| compound | symmetry | system | functional | remark | result |
|---|---|---|---|---|---|
| Al(CH3)2Cl adsorbed on Al-terminated θ-CuAl2(001) precovered with 10.9 N per nm² | - | 1.46 nm² cell | rev-vdW-DF2 | this method missed its lab check on clean surfaces; the surface itself rearranges; may include a further rebuilding of the surface; it binds differently on the clean surface | change in adsorption energy from the clean surface (positive if weaker) -0.86 eV |
| alpha-quartz SiO2 | P3221 | P on Si's site next to a vacancy of O, charge 0, spin 1/2, about C1 symmetry, nucleus: O with 1 P at 1.60 Å and 1 Si at 1.63 Å, 3.13 Å from the atom with the most spin | HSE | - | principal ¹⁷O hyperfine value (smallest in size) 2.35 MHz; principal ¹⁷O hyperfine value (middle in size) 10.5 MHz; principal ¹⁷O hyperfine value (largest in size) 13.5 MHz; core-polarization part of the isotropic ¹⁷O hyperfine coupling 1.11 MHz |
| Gd:ZrO2 in the antipolar Pbca phase, 6.25 cation% Gd, with compensating V_O on 1.56% of O sites | - | in-plane cell vectors of the polar phase's (111) plane scaled by -2% biaxial strain, own orientation of lowest energy, one special quasi-random Zr30Gd2O63 cell | HSE06 on r²SCAN+rVV10 geometries | not checked against measurements; 4f levels left out | computed band gap (counting any defect levels) 4.78 eV |
| amorphous In-Ga-Zn oxide (In:Ga:Zn = 1:1:4) | - | O atom (of a hydroxyl; neighbours Zn at 1.98 Å (which has 4 O), In at 2.06 Å (5 O); H at 0.985 Å; 0.99 Å from the defect) at interstitial H (charge +1; as a hydroxyl; nearest metals Zn at 2.3 Å, Ga at 2.5 Å, Zn at 2.5 Å, In at 2.6 Å and Zn at 2.9 Å) | r²SCAN ΔSCF | a learned potential made the glass; includes a lasting rearrangement of the glass; without the cell's charged background, about 0.2 eV higher per unit of positive charge | core-level O 1s binding-energy shift (relative to its element's mean in the defect-free film) 1.03 eV |
| Cl atom elimination from CF3Cl upon gas-phase electron capture to leave the CF3⁻ anion | - | - | B2GP-PLYP-D3(BJ)//ωB97X-D3(BJ) | not checked against measurements | thermochemical threshold energy at 0 K 1.89 eV |
| the aqueous cleavage of the Hf-O bond of HfF3-OSi(OH)3 (a cluster model of a silicate of Hf) by H3PO4 | - | 3 further explicit waters, etchant at 1 mol/L, a path on which the metal first binds the new group | PBE0-D3(BJ)/SMD//B3LYP-D4 | this method missed its lab check; no saddle was found, so a constrained structure stands in for it; includes the metal's uptake of water; the metal may hold too few waters; forms with a further bridge, which can be much lower, were left out | Gibbs energy of the first transition state relative to the separated reactants (Hf-O forms, 25 °C) -29.6 kJ/mol; Gibbs energy of the fourth transition state relative to the separated reactants (Hf-O breaks, 25 °C) -36.6 kJ/mol |
| Cl-covered GaAs(110) at a coverage of 5.9 Cl atoms/nm², starting from the clean surface | - | reaction HCl(g) → Cl(surface) + 1/2 H2(g), 1.35 nm² supercell | r²SCAN+rVV10 | this method missed its lab check on metals; a rebuilt layer, which a real surface needn't reach | mean reaction energy (from zero up to this coverage) -1.05 eV |
| substitutional Ti on the Ta site in amorphous TaC | - | averaged over the different sites | RPBE on r²SCAN geometries | not checked against measurements; a learned potential made the glass | substitution energy (against bulk Ti and bulk Ta) -0.47 eV |
| neutral loss of CF3 on electron ionization of gaseous SnH3(CF3) (products: SnH3⁺ + CF3 + 2 e⁻) | - | - | CCSD(T)//ωB97X-D3(BJ) | not checked against measurements | thermochemical threshold energy at 0 K 10.50 eV |
| splitting of CHOH* into co-products CH* and OH* on the (111) face of copper | - | - | r²SCAN+rVV10//rev-vdW-DF2 | not checked against measurements | reaction energy (each species adsorbed separately) -0.48 eV |
| low-density amorphous InGaZnO4 (5.53 g/cm³) | - | In atom (neighbours O at 2.09, 2.15, 2.21 and 2.32 Å; nearest metal Ga at 3.00 Å; 2.01 Å from the defect) with the most spin in its sphere at an O vacancy (charge +1; the missing O was bonded to 2 In and 1 Ga; nearest metals In at 2.0 Å, In at 2.2 Å, Ga at 2.8 Å, Zn at 3.8 Å and Zn at 4.0 Å) | r²SCAN | a learned potential made the glass; this form is never the stable one in HSE06 | net s spin on the atom (in its PAW sphere) 0.116 electrons; net p spin on the atom (in its PAW sphere) 0.078 electrons; net d spin on the atom (in its PAW sphere) 0.006 electrons |
| amorphous In-Ga-Zn oxide (In:Ga:Zn = 1:3:2) | - | 24 Zn atoms, defect-free, quenched sample 7 | r²SCAN | such values missed their lab check; a learned potential made the glass | mean size of the quadrupole coupling C_Q of ⁶⁷Zn (over all) 23.6 MHz; mean size of the quadrupole coupling C_Q of ⁶⁷Zn (over the 21 bonded to 4 O) 24.7 MHz; mean size of the quadrupole coupling C_Q of ⁶⁷Zn (over the 3 bonded to 5 O) 16.5 MHz |
| aqueous conversion of [Sc(C2H6O7P2)(H2O)5]⁺ (capped trigonal prismatic, singlet, ligand bound by 2 phosphoryl O, protonated at alcohol O and phosphoryl O ×2) to [Sc(C2H6O7P2)(H2O)4]⁺ (octahedral, singlet, ligand bound by 2 phosphoryl O, protonated at alcohol O and phosphoryl O ×2) | - | balanced by liquid water; ligand, in any protonation state: 1-hydroxyethane-1,1-diphosphonate | r²SCAN-D4/SMD//B3LYP-D4 with no outer waters | not checked against measurements | standard Gibbs energy change at 25 °C -1.2 kJ/mol |
| (100)-oriented Ge slab with a 2×1 reconstruction and every dimer atom singly terminated by Cl | - | recoil ejection of GeCl from the surface, recoil group: whole GeCl, direction: outward normal, Ge-Ge bonds to surface: 3, depth of group's Ge below highest atom: 2.03 Å, cell: 1.28 nm², temperature: 0 K | RPBE on r²SCAN geometries | the same calculation in r2SCAN missed its lab check on differences between elements' cohesive energies | frozen-atom removal energy (to take neutral GeCl far away with every atom frozen) 3.73 eV |
| gas-phase reaction TeH → Te + H | - | - | r²SCAN-D4//PBE0-D3(BJ) | spin-orbit coupling is treated only roughly | bond dissociation enthalpy at 298 K 274.4 kJ/mol |
| interstitial nitrogen impurity just beneath the (0001) face of ruthenium | - | most favorable subsurface site in the 2.15–4.3 Å depth range for the most weakly adsorbed atom at a coverage of 10.5 N atoms per nm² (6 per supercell), the rest left on the surface | r²SCAN+rVV10 on rescaled rev-vdW-DF2 geometries | the same calculation in rev-vdW-DF2 missed its lab check on pure metals; reference state: metastable, as a structure with two adatoms bonded lies lower | energy relative to N on the surface 1.04 eV |
| single Y atom on unsupported 1H-phase WS2 monolayer with a pore left by removing one W and its full shell of six S | - | transition-state structure for through-plane migration across the sheet | r²SCAN+rVV10 | - | distance from the sheet's mid-plane 0.00 Å; Bader charge of Y 1.58 e; Hirshfeld moment of Y 0.10 μB; net spin moment 1 μB; shortest Y-W distance 3.10 Å; deformation energy of the sheet 0.12 eV |
| gaseous YCp2(SiMe3) | - | - | PBE0-D3(BJ) | - | shortest Y-C distance (centre to ligand) 2.613 Å; longest Y-C distance (centre to ligand) 2.621 Å; Y-Si distance (centre to ligand) 2.922 Å; intrinsic atomic orbital charge on the central Y 1.16 e; Bader charge on the central Y 1.88 e |
| gaseous Ru(EtCp)Et⁺ | - | doublet, cation of: ethyl(ethylcyclopentadienyl)ruthenium | ωB97X-D3(BJ) | - | zero-point energy 5.639 eV |
| reaction Ir(Me-amd)* → Ir(CH3NC(CH3)NCH2)* + H* on Ir(111) | - | Me-amd: N,N'-dimethylacetamidinate | RPBE//rev-vdW-DF2 | this method puts whole depositions too far uphill | reaction energy (each species adsorbed separately) 0.26 eV |
| free-standing (01-11) film of 3 cation layers cut from hexagonal (P-3m1) La2O3 | - | pristine surface, indexed using lattice parameters 3.9, 3.9 and 6.1 Å | r²SCAN+rVV10 | the same calculation in HSE06 missed its lab check; the k-mesh can miss a band edge | ionisation energy (from the bulk band edge, mean of both faces) 5.01 eV |
| Mo | Im-3m | Ga on Mo's site next to a vacancy of Mo, in the lowest form on its migration path | r²SCAN | the same calculation in PBEsol missed its lab check | lowest principal value of the elastic dipole (positive if it expands the crystal) -12.6 eV; middle principal value of the elastic dipole (positive if it expands the crystal) -11.1 eV; highest principal value of the elastic dipole (positive if it expands the crystal) -11.1 eV |
| m-hafnium dioxide | - | point defect Ti_i, lowest-energy structure on the migration pathway | HSE | not checked against measurements | relaxation volume (charge +2, Fermi level at the valence band top) 6.9 Å³; relaxation volume (charge +2, Fermi level at the conduction band bottom) 7.0 Å³ |
| wurtzite-type GaN | - | (0001) film, equibiaxial in-plane strain -2%, uniformly polarized single domain | r²SCAN | not checked against measurements | elastic constant C11 397 GPa; elastic constant C12 164 GPa; elastic constant C13 104 GPa; elastic constant C33 443 GPa; elastic constant C44 94 GPa |